parallel bilayer of GaSe-type AlSe on GaSe in AbbA BccB stacking, atomic planes listed from the bottom, A/B/C for anions, layers strained to share one in-plane unit cell by rev-vdW-DF2 (remark: not checked against measurements) => VBM energy with the top-side vacuum level set to zero -5.712 eV, E_CBM − E_vac (top side) -4.104 eV
monolayer HfSSe on monolayer GaSe, Se-Hf-S from the bottom, in AbbA BaC stacking, atomic planes listed from the bottom, A/B/C for anions, layers strained to share one in-plane unit cell by rev-vdW-DF2 (remark: not checked against measurements) => VBM energy with the top-side vacuum level set to zero -5.895 eV, E_CBM − E_vac (top side) -5.132 eV